Computed values

Q: What does HISS give for a vanadium-for-Hf substitution in monoclinic HfO2 (space group P2_1/c, monoclinic) (total magnetic moment 2 μB for q = -1 and 3 μB for q = -2) (remark: such values missed their lab check)?
A: The Franck–Condon energy EFC in final charge state -1, from the ground-state geometry of initial charge state -2 is 1.17 eV, the S (q = -1, from the q = -2 geometry) is 23, the effective phonon energy at charge -1, -1/-2 configuration coordinate is 44 meV, the Franck–Condon energy EFC in final charge state -2, from the ground-state geometry of initial charge state -1 is 1.22 eV, the S (q = -2, from the q = -1 geometry) is 26 and the effective phonon energy at charge -2, -1/-2 configuration coordinate is 42 meV.

Q: What does optB88-vdW//rev-vdW-DF2 give for the reaction chain-C6* → 2 CCC* on Ni-terminated δ-Ni2Si(100) (axes b < a < c) (chain-C6: a chain of bare carbon atoms) (remark: not checked against measurements)?
A: The surface reaction energy ΔE, each adsorbate in its own cell is 1.31 eV.